Calculated properties

Crystal & Case & Theory & Remark & Electronic contribution to the vertical polarizability per unit area over ε_0 (field derivative of the potential step) [Å] \\
\hline
4-layer-thick MoSe$_2$ sheet with an AbA-BcB-CaC-AbA stacking arrangement & bottom-up stacking notation, uppercase anions, clamped-ion calculation in an external out-of-plane field D/ε0 (up is positive) & LDA & not checked against measurements & 22.60 \\
Bernal-stacked bilayer BN in the parallel Ab Bc configuration & bottom-up stacking notation, uppercase anions, clamped-ion calculation in an external out-of-plane field D/ε0 (up is positive) & rev-vdW-DF2 & not checked against measurements & 4.20 \\
3-layer stack of H-MoTe2 in AbA BcB CaC stacking & bottom-up stacking notation, uppercase anions, clamped-ion calculation in an external out-of-plane field D/ε0 (up is positive) & LDA & not checked against measurements & 18.99 \\
3-monolayer-thick MoS$_2$ film stacked as AbA CaC AbA & bottom-up stacking notation, uppercase anions, clamped-ion calculation in an external out-of-plane field D/ε0 (up is positive) & r²SCAN+rVV10 & not checked against measurements & 15.40 \\